{"compound": "gas-phase dissociative ionization e⁻ + PhCF3 → Ph⁺ + CF3 + 2 e⁻", "system": "parent molecule: trifluoromethylbenzene", "method": "B2GP-PLYP-D3(BJ)//ωB97X-D3(BJ)", "remark": "this method's mean absolute error is over its lab check's limit", "thermochemical threshold energy at 0 K [eV]": 12.84}